DFT results

TiIr2RhAl4 (space group R-3m), (11-20) surface, 6.4 Å film
functional: DFT-PBEsol
remark: not the ground state
surface energy: 1.81 J/m²

1T-S$_{2}$Ta (space group P$\bar{3}$m1)
functional: vdW-DF2
density of states within about 0.4 eV of the Fermi level: 0.576 states/eV per atom

CoCrRu$_{2}$ (space group P4/mmm), neutral Co-site vacancy (V$_\text{Co}$), cell size N$_{atoms}$ = 32
functional: PBEsol+DMFT
largest lasting moment of a d shell in the paramagnet: 0.724 μB
largest instantaneous moment of a d shell: 2.242 μB

ordered Hf$_{0.5}$Ti$_{0.5}$Se$_{1.5}$Te$_{0.5}$ (space group P3m1)
functional: rVV10
remark: doubtful
density of states within about 0.4 eV of the Fermi level: 0.429 states/eV per atom

FeGe$_{3}$V$_{4}$ (space group I4/mcm)
functional: MACE-MPA-0 (machine-learned potential)
bulk modulus: 183 GPa

BaRhSbO6 (space group P312), Pt substituting for Rh, 1 in 6
functional: SOGGA
remark: doubtful: it includes the strain energy of another functional's geometry
substitution energy: 0.40 eV

MgPb$_{2}$Se$_{4}$Sn (010) (space group C2/m), 10.4 Å thin film
functional: DFT-r2SCAN
mean distance to the nearest neighbour: 2.736 Å
distance between the film's outermost nuclei: 8.678 Å
shortest distance between two atoms: 2.552 Å

CeCs$_{2}$I$_{6}$ (111) (space group Fm$\bar{3}$m), 13.6 Å thin film
functional: HSEsol
computed band gap: 1.90 eV

IrNiSn$_{4}$ (101) (space group P4/mmm), 14.5 Å thin film
functional: DFT-r2SCAN
surface energy: 0.73 J/m²

AsIrTe (001) (space group P2$_{1}$/c), 6.2 Å thin film
functional: DFT-PBEsol
surface energy: 0.98 J/m²

Ni$_{2}$YZn$_{4}$ (101) (space group I4/mmm), 11.7 Å thin film
functional: DFT-r2SCAN
mean distance to the nearest neighbour: 2.503 Å
distance between the film's outermost nuclei: 10.52 Å
shortest distance between two atoms: 2.433 Å

Br$_{5}$ClLiRbSn (space group P1)
functional: SevenNet-l3i5+D3(BJ) (machine-learned potential)
formation energy: -1.37 eV per atom

Al$_{4}$Cu$_{2}$Ti (11$\bar{2}$0) (space group R3m), 4.2 Å thin film
functional: DFT-HSE06
work function: 4.15 eV

CsInBiH (space group P3m1)
functional: DFT-PBEsol
bulk modulus: 20 GPa

delafossite CuLaO$_{2}$ (space group R$\bar{3}$m), Te substituting for Cu (Te$_\text{Cu}$), x_Te = 25%
functional: DFT-PBEsol
remark: doubtful
net spin moment of the cell: 0.115 μB
largest spin moment on one atom: 0.018 μB

L12 InPt$_{3}$
functional: DFT-r2SCAN
density of states within about 0.4 eV of the Fermi level: 0.681 states/eV per atom

InPdTi (10$\bar{1}$0) (space group P$\bar{6}$2m), 4.4 Å thin film
functional: PBEsol+DMFT
computed band gap: 0.00 eV

HfNi$_{4}$Rh (space group F$\bar{4}$3m), Pt substituting for Rh (Pt$_\text{Rh}$), 1 of 4 replaced
functional: DFT-HSE06
density of states within about 0.4 eV of the Fermi level: 0.598 states/eV per atom

TlCl2Br (space group Cm)
functional: PET-OMat-S+D3(BJ) (machine-learned potential)
shear modulus (Hill average): 5.99 GPa
Young's modulus (Hill average): 15.48 GPa
Poisson's ratio (Hill average): 0.293

Cu$_{2}$Pt$_{3}$ (space group R$\bar{3}$m)
functional: PET-MAD-S 1.6 (machine-learned potential)
shear modulus (Hill average): 79.11 GPa
Young's modulus (Hill average): 211.3 GPa
elastic constant C11: 345.8 GPa
elastic constant C12: 148.6 GPa
elastic constant C13: 153.8 GPa
elastic constant C33: 323.9 GPa

AuCu$_{2}$ (110) (space group I4/mmm), 4.3 Å thin film
functional: N12
density of states within about 0.2 eV of the Fermi level: 0.329 states/eV per atom

Br$_{2}$CaHg (11$\bar{2}$0) (space group R$\bar{3}$m), 8.3 Å thin film
functional: DFT-HSE06
ionization energy: 5.59 eV

MnPdS$_{2}$ (11$\bar{2}$0) (space group R$\bar{3}$m), 6.2 Å thin film
functional: DFT-PBEsol
work function: 5.10 eV

HfWTi2O8 (space group C222)
functional: DFT-r2SCAN
density of states within about 0.4 eV of the Fermi level: 0.353 states/eV per atom
spin polarisation near the Fermi level: 82.34 %
largest spin moment on one atom: 0.597 μB

CuIr$_{4}$ (101) (space group I4/m), 12.8 Å thin film
functional: SCAN+rVV10
work function: 5.06 eV

CoO$_{6}$ReSr$_{2}$ (space group I4/m)
functional: DFT-PBEsol
largest spin moment on one atom: 2.310 μB

Sc5Pt4Ga (space group P4/mmm), (110) surface, 7.0 Å film
functional: DFT-HSE06
remark: doubtful: it includes the strain energy of another functional's geometry
surface energy: 1.28 J/m²

CoSn$_{4}$ (010) (space group Ccce), 5.7 Å thin film
functional: DFT-r2SCAN
remark: doubtful: this method may have relaxed the cell to another structure than the given one
work function: 4.25 eV

SZr (space group P4/nmm), La substituting for Zr (La$_\text{Zr}$), 1 of 16 replaced
functional: DFT-PBEsol
substitution energy: -0.37 eV

F$_{3}$InTl (010) (space group C2/m), 4.4 Å thin film
functional: DFT-PBEsol
surface energy: 0.23 J/m²

chalcopyrite As$_{2}$CdSi, Ni substituting for Cd (Ni$_\text{Cd}$), 1 of 8 replaced
functional: DFT-r2SCAN
lattice constant a: 5.869 Å
lattice constant c: 10.90 Å
mean distance from the doped site to its 4 nearest neighbours: 2.405 Å
change in volume per atom: -2.162 %

MnCO3 (space group P2/c), B substituting for C, 1 in 6
functional: HISS
remark: not the ground state
computed gap between filled and empty levels: 2.275 eV
net spin moment of the cell: 29 μB
largest spin moment on one atom: 4.510 μB